DFT results

Co<sub>2</sub>NiSi<sub>6</sub> (Immm), (1 0 0) face, 5.7 Å film by DFT-LDA (remark: doubtful: it includes the strain energy of another functional's geometry) => surface energy 2.02 J/m2
ordered Hg<sub>0.5</sub>Zn<sub>0.5</sub>Se<sub>0.5</sub>Te<sub>0.5</sub> (P3m1), (11-20) face, 6.5 Å film by Stillinger-Weber (force field) => surface energy 0.63 J/m2
In3GaP2As2 (Cm), (010) surface, 4.2 Å film by DFT (PBE) (remark: doubtful: it includes the strain energy of another functional's geometry) => surface energy 0.42 J/m2
Pb5SSe2Te2 (R3m), (11-20) surface, 4.4 Å film by vdW-DF-C09 (remark: doubtful: it includes the strain energy of another functional's geometry) => surface energy 0.42 J/m2